Calculated properties

LDA run on monoclinic CdZn3Mg2O6 [Cm, no. 8] finished: ΔE_f = -2.0 eV per atom
LDA run on orthorhombic Ni2PClBr2 [Pmm2, no. 25] finished: net spin moment = 0.2 μB/atom
HSE03 run on tetragonal ordered Rb0.5K0.5Br0.5I0.5 [P4/mmm, no. 123], (110) face, 14.1 Å thin film finished: conduction band minimum below the vacuum level = 1.6 eV
WC run on alpha-lithium metagallate, (11-20) face, 8.7 Å thin film finished: conduction band minimum below the vacuum level = 3.4 eV
PBE+D3 run on tetragonal bismuth(III) oxyiodide, nanosheet, 2 ML finished: conduction band minimum below the vacuum level = 4.7 eV
PBE run on hexagonal zinc metatitanate, neutral titanium vacancy, 40 atoms per supercell, pure elements as reference (remark: doubtful: it includes the strain energy of another functional's geometry) finished: defect formation enthalpy ΔH_f = 13.9 eV
r2SCAN run on orthorhombic ordered Ga0.5Al0.5As [Pmn21, no. 31], (100) face, 8.1 Å thin film finished: ionisation energy = 5.7 eV
PBE+D2 run on orthorhombic scandium monosulphide [Immm, no. 71] finished: density of states within about 0.4 eV of the Fermi energy = 0.544 states/eV per atom
EAM (force field) run on CoAu3 [Pm-3m] (remark: not the ground state) finished: bulk modulus B_0 = 180 GPa
PBE run on monoclinic InSc5N6 [C2/m, no. 12], (100) face, 9.5 Å thin film finished: ionisation energy = 3.1 eV
PBEsol run on monoclinic HfLa2BaO6 [P21/c, no. 14], (001) face, 8.7 Å thin film finished: nearest-neighbor distance averaged over all atoms = 2.171 Å, extent of the slab's atomic coordinates along the surface normal = 8.013 Å, shortest interatomic distance d_min = 2.008 Å
PBE run on monoclinic NiCoB2 [C2/m, no. 12], (100) face, 3.6 Å thin film (remark: doubtful: it includes the strain energy of another functional's geometry) finished: surface formation energy = 2.2 J/m2
PBEsol run on tetragonal Al2RuNb [I-4m2, no. 119], zirconium-for-niobium substitution, doped with 20% zirconium finished: lattice parameter a = 3.994 Å, unit cell dimension c = 7.591 Å, mean distance between the dopant and its 12 nearest neighbours = 2.813 Å, volumetric strain based on volume per atom = 1.252 %
PBEsol run on orthorhombic ZnNa2GeO4 [C2221, no. 20] finished: calculated E_g = 2.6 eV
vdW-DF2 run on tetragonal Al4CuRh [I422, no. 97], zinc-for-aluminum substitution, sublattice concentration 1/16 finished: density of states within about 0.4 eV of the Fermi energy = 0.419 states/eV per atom
MACE-MPA-0 (machine-learned potential) run on epsilon-SnAg3 [Pmmn, no. 59], (100) face, 9.6 Å thin film finished: surface formation energy = 0.6 J/m2